First-principles data

According to r2SCAN, Au at the [1-10] Σ19 (116) symmetric tilt grain boundary in bcc Mo (one solute atom per 0.61 nm²) (remark: not checked against measurements) has a ΔE_seg,FS from substitutional bulk Mo, minimum-energy site on either fracture surface, negative if bound of -2.66 eV.